Calculated properties

orthorhombic SnAuSc (Pnma, orthorhombic) | DFT-PBEsol | lowest Γ-point phonon frequency excluding acoustic modes (imaginary reported as negative) 27.20 cm^-1
Y6MoO12 (R-3) | MACE-MPA-0+D3(BJ) (machine-learned potential) | lowest Γ-point phonon frequency excluding acoustic modes (imaginary reported as negative) 102.3 cm^-1
tetragonal Cu3IrSc4 (P4/mmm, tetragonal) | MACE-MPA-0 (machine-learned potential) | lowest Γ-point phonon frequency excluding acoustic modes (imaginary reported as negative) 62.75 cm^-1
tetragonal PtPd3Y4 (P4/mmm, tetragonal) | MACE-MPA-0 (machine-learned potential) | lowest Γ-point phonon frequency excluding acoustic modes (imaginary reported as negative) 36.16 cm^-1
tetragonal Al5NiFe4 (P4/mmm, tetragonal) | EAM (force field) | lowest Γ-point phonon frequency excluding acoustic modes (imaginary reported as negative) 76.26 cm^-1
orthorhombic Ru7Ti2 (Fmmm, orthorhombic) | SevenNet-l3i5 (machine-learned potential) | lowest Γ-point phonon frequency excluding acoustic modes (imaginary reported as negative) -61.41 cm^-1
hexagonal Al3IrTa2 (P6_3/mmc, hexagonal) | PET-MAD-S 1.6 (machine-learned potential) | lowest Γ-point phonon frequency excluding acoustic modes (imaginary reported as negative) 65.70 cm^-1
tetragonal Ni5Rh4 (I4/mmm, tetragonal) | PET-OMat-S (machine-learned potential) | lowest Γ-point phonon frequency excluding acoustic modes (imaginary reported as negative) 142.2 cm^-1
monoclinic InFeY (C2/m, monoclinic) | DFT-PBEsol | lowest Γ-point phonon frequency excluding acoustic modes (imaginary reported as negative) 75.87 cm^-1
hexagonal CrHf2N (P6_3/mmc, hexagonal) | PET-OMat-S (machine-learned potential) (remark: not the ground state) | lowest Γ-point phonon frequency excluding acoustic modes (imaginary reported as negative) 39.14 cm^-1
tetragonal GaHgAg6 (P4/mmm, tetragonal) | DFT-PBEsol | lowest Γ-point phonon frequency excluding acoustic modes (imaginary reported as negative) 64.05 cm^-1
CrRu8 (I4/mmm) | MACE-MPA-0 (machine-learned potential) | lowest Γ-point phonon frequency excluding acoustic modes (imaginary reported as negative) 127.0 cm^-1
orthorhombic In5Y3 (Cmmm, orthorhombic) | DFT-PBEsol | lowest Γ-point phonon frequency excluding acoustic modes (imaginary reported as negative) 22.43 cm^-1
monoclinic HgV (P2_1/m, monoclinic) | MACE-MPA-0 (machine-learned potential) | lowest Γ-point phonon frequency excluding acoustic modes (imaginary reported as negative) 30.23 cm^-1
NdY2O4Cl (P4/mmm) | MACE-MPA-0 (machine-learned potential) | lowest Γ-point phonon frequency excluding acoustic modes (imaginary reported as negative) -100.9 cm^-1
VRu7 (Fm-3m) | DFT-PBEsol | lowest Γ-point phonon frequency excluding acoustic modes (imaginary reported as negative) 114.8 cm^-1